With GGA-PBEsol, we obtain for a neutral vacant Co site (Va_Co) in ZnNi2Co in I4/mmm, #139 (32-atom host supercell) a mean outward shift of the defect site's first shell of neighbours of -0.011 Å and a largest shift of a host atom of 0.085 Å.
With r²SCAN, we obtain for a neutral vacant Sc site (Va_Sc) in Al9Sc2Mg in P4/mmm, #123 (48-atom host supercell) a mean outward shift of the defect site's first shell of neighbours of -0.077 Å and a largest shift of a host atom of 0.082 Å.
Calculations on neutral Br on the Te site (Br_Te) in Sr2TeBr2 in R-3m, #166 (35-atom host supercell) with r2SCAN+D3(BJ) yield a mean outward shift of the defect site's first shell of neighbours of 0.059 Å and a largest shift of a host atom of 0.082 Å.
With r2SCAN+rVV10, we obtain for a neutral Te-on-Mo antisite (site 2 of 2) in WMo2VTe8 in P1 (24-atom cell) (remark: doubtful) a mean outward shift of the defect site's first shell of neighbours of 0.268 Å and a largest shift of a host atom of 0.415 Å.
Calculations on neutral S on the Mo site (S_Mo) in Mo2WSn2S10 in P1, #1 (30-atom host supercell) with r2SCAN+rVV10 yield a mean outward shift of the defect site's first shell of neighbours of 0.117 Å and a largest shift of a host atom of 0.213 Å.
With r²SCAN, we obtain for a neutral Tc-on-Li antisite in LiTcF6 in Fm-3m (32-atom cell) a mean outward shift of the defect site's first shell of neighbours of -0.062 Å and a largest shift of a host atom of 0.062 Å.
With r²SCAN, we obtain for a neutral vacant Nb site (Va_Nb) (site 2 of 3) in W2Nb5 in I4/mmm, #139 (35-atom host supercell) (remark: doubtful: the result may have an error that comes from the set-up or the analysis) a mean outward shift of the defect site's first shell of neighbours of -0.025 Å.
With r²SCAN, we obtain for a neutral vacant Ta site (Va_Ta) in GaCuRhTa in F-43m, #216 (32-atom host supercell) a mean outward shift of the defect site's first shell of neighbours of -0.440 Å and a largest shift of a host atom of 0.990 Å.
Calculations on neutral Pt on the Sc site (Pt_Sc) in CuPt3Sc2Si4 in P-4m2, #115 (40-atom host supercell) with r²SCAN yield a mean outward shift of the defect site's first shell of neighbours of -0.043 Å and a largest shift of a host atom of 0.229 Å.
With r²SCAN, we obtain for a neutral vacant Mg site (Va_Mg) in AlAu4Mg2Sr in R-3m, #166 (32-atom host supercell) a mean outward shift of the defect site's first shell of neighbours of -0.112 Å and a largest shift of a host atom of 0.398 Å.
Calculations on a neutral vacant Rh site (Va_Rh) in RhZrMg2 in F-43m, #216 (32-atom host supercell) with r²SCAN yield a mean outward shift of the defect site's first shell of neighbours of 0.045 Å and a largest shift of a host atom of 0.075 Å.
With r²SCAN, we obtain for a neutral P vacancy (site 3 of 4) in InGa7P8 in Amm2 (32-atom cell) a mean outward shift of the defect site's first shell of neighbours of -0.100 Å and a largest shift of a host atom of 0.525 Å.
Calculations on a neutral vacant N site (Va_N) (site 1 of 5) in AlGa3InN5 in Imm2, #44 (50-atom host supercell) with r²SCAN yield a mean outward shift of the defect site's first shell of neighbours of 0.032 Å and a largest shift of a host atom of 0.129 Å.
With r²SCAN, we obtain for a neutral As vacancy (next to 1 Al and 3 Ga) in Ga4Al3As7 in R3 (42-atom cell) a mean outward shift of the defect site's first shell of neighbours of -0.206 Å and a largest shift of a host atom of 0.552 Å.
With r²SCAN, we obtain for a neutral vacant Ru site (Va_Ru) (next to 4 Hf and 4 Sc) in Ru3HfSc2 in P-3m1, #164 (36-atom host supercell) a mean outward shift of the defect site's first shell of neighbours of -0.003 Å and a largest shift of a host atom of 0.048 Å.
Calculations on a neutral vacant Ag site (Va_Ag) in AgPdSc in Cmcm, #63 (36-atom host supercell) with r²SCAN yield a mean outward shift of the defect site's first shell of neighbours of -0.045 Å and a largest shift of a host atom of 0.174 Å.
With r²SCAN, we obtain for a neutral vacant La site (Va_La) in LaCaN4 in C2, #5 (24-atom host supercell) a mean outward shift of the defect site's first shell of neighbours of 0.078 Å and a largest shift of a host atom of 0.164 Å.
With r²SCAN, we obtain for neutral Al on the Ga site (Al_Ga) (site 1 of 3) in Al5Ga3N7P in P3m1, #156 (48-atom host supercell) a mean outward shift of the defect site's first shell of neighbours of -0.051 Å and a largest shift of a host atom of 0.058 Å.
Calculations on a neutral vacant Ir site (Va_Ir) (site 3 of 3) in Ir4Y2Ge3Si in P-4m2, #115 (30-atom host supercell) with r²SCAN yield a mean outward shift of the defect site's first shell of neighbours of -0.170 Å and a largest shift of a host atom of 0.821 Å.
Calculations on a neutral vacant Al site (Va_Al) (site 2 of 6) in Al6AgNiTi4 in Imm2, #44 (24-atom host supercell) with r²SCAN yield a mean outward shift of the defect site's first shell of neighbours of -0.001 Å and a largest shift of a host atom of 0.065 Å.
With r²SCAN, we obtain for a neutral vacant S site (Va_S) (site 2 of 3) in Pb6S5Te in C2/m, #12 (36-atom host supercell) a mean outward shift of the defect site's first shell of neighbours of -0.067 Å and a largest shift of a host atom of 0.367 Å.
Calculations on a neutral vacant S site (Va_S) (site 5 of 5) in Ti3S5Te in P3m1, #156 (36-atom host supercell) with r2SCAN+D3(BJ) yield a mean outward shift of the defect site's first shell of neighbours of 0.232 Å and a largest shift of a host atom of 0.236 Å.
With r²SCAN, we obtain for a neutral vacant Ta site (Va_Ta) in Ru3Ta in P6_3/mmc, #194 (24-atom host supercell) a mean outward shift of the defect site's first shell of neighbours of -0.070 Å and a largest shift of a host atom of 0.129 Å.
Calculations on a neutral vacant C site (Va_C) (next to 1 Hf and 5 Ta) in Ta3HfC4 in Cmmm, #65 (32-atom host supercell) with r²SCAN yield a mean outward shift of the defect site's first shell of neighbours of 0.085 Å and a largest shift of a host atom of 0.111 Å.